{"compound": "Pbcn-phase HfO2 with Gd substituting 6.25% of the cations, compensated by O vacancies at 1.56% of O sites", "system": "epitaxially strained to the (111) plane of the polar phase at +2% biaxial strain, in its own lowest-energy orientation, single Hf30Gd2O63 SQS", "method": "r2SCAN+rVV10", "CN_eff(Gd)": 6.2, "average bond distance of Gd to its bonded neighbors [angstrom]": 2.309, "CN_eff(Hf)": 5.8, "average bond distance of Hf to its bonded neighbors [angstrom]": 2.094, "CN_eff(O)": 2.9, "average bond distance of O to its bonded neighbors [angstrom]": 2.102}
{"compound": "rutile TiO2 with 1 Gd for Ti and 1 F for O in 16 formula units", "system": "lowest arrangement found, stress-free, space group Cm", "method": "r2SCAN+rVV10", "remark": "not checked against measurements; the rutile cell can't hold a distortion that may lower it", "CN_eff(Gd)": 5.9, "maximum atomic displacement of Gd relative to its ideal position [angstrom]": 0.35, "maximum atomic displacement of O relative to its ideal position [angstrom]": 0.41, "maximum atomic displacement of F relative to its ideal position [angstrom]": 0.13}